| crystal | symmetry | system | functional | remark | result |
|---|---|---|---|---|---|
| Fe3O4 | Amm2 | Pt substituting for Fe (site 1 of 2), 1 in 18 | r2SCAN | - | lattice constant a 9.929 Å; lattice constant b 2.809 Å; lattice constant c 9.791 Å; change in volume per atom 1.512 % |
| NbRu2Al | Fm-3m | Mn substituting for Nb, 1 in 8 | r2SCAN | - | lattice constant a 6.130 Å; mean distance from the doped site to its 8 nearest neighbours 2.624 Å; change in volume per atom -1.161 % |
| LiHfRhPb | #216 | - | HSE06 | - | lattice constant a 6.460 Å; density 12.21 g/cm³; mean distance to the nearest neighbour 2.797 Å; mean distance from Hf to its 8 nearest neighbours 2.797 Å |
| Ba2RuN2 | I4/mmm | - | r2SCAN | - | lattice constant a 4.165 Å; lattice constant c 13.08 Å |
| IrNi2Ge | P4/mmm | Cu substituting for Ir, 1 in 8 | r2SCAN | - | lattice constant a 3.623 Å; lattice constant c 3.700 Å; mean distance from the doped site to its 12 nearest neighbours 2.556 Å; change in volume per atom -0.739 % |
| ordered Cd0.75Zn0.25Te | #121 | - | PBEsol | - | lattice constant a 6.367 Å; lattice constant c 12.71 Å; density 5.883 g/cm³; mean distance to the nearest neighbour 2.695 Å; mean distance from Te to its 4 nearest neighbours 2.757 Å |
| La3GaO6 | #36 | sulfur on the oxygen site (site 1 of 4), 1 in 24 | HSE06 | - | lattice constant a 9.434 Å; lattice constant b 11.94 Å; lattice constant c 5.748 Å; mean distance from the doped site to its nearest neighbour 2.157 Å; change in volume per atom 2.870 % |
| ordered Hf0.5Zr0.5VSe4 | #12 | - | r2SCAN+D3(BJ) | - | lattice constant a 13.70 Å; lattice constant b 3.596 Å; lattice constant c 12.48 Å; density 6.075 g/cm³; mean distance to the nearest neighbour 2.563 Å; β of the conventional cell 116.9 ° |
| Y5SbSe4 | #12 | bromine on the selenium site (site 2 of 2), 1 in 20 | r2SCAN | - | lattice constant a 7.196 Å; lattice constant b 20.65 Å; lattice constant c 4.155 Å; mean distance from the doped site to its 6 nearest neighbours 3.131 Å; change in volume per atom 0.479 % |
| ZrI2 | - | 2D sheet | PBEsol | - | lattice constant a 3.691 Å; lattice constant b 6.779 Å; height between the outermost atoms 4.345 Å |
| MgMnBi2S4Br2 | #12 | arsenic on the sulfur site (4-fold site), 1 in 12 | r2SCAN | not the ground state | lattice constant a 12.71 Å; lattice constant b 3.921 Å; lattice constant c 9.680 Å; mean distance from the doped site to its 4 nearest neighbours 2.686 Å; change in volume per atom 0.728 % |
| Cu7GaSi2 | #139 | aluminum on the gallium site, 1 in 5 | r2SCAN | - | lattice constant a 3.986 Å; lattice constant c 16.51 Å; mean distance from the doped site to its 12 nearest neighbours 2.613 Å; change in volume per atom -0.034 % |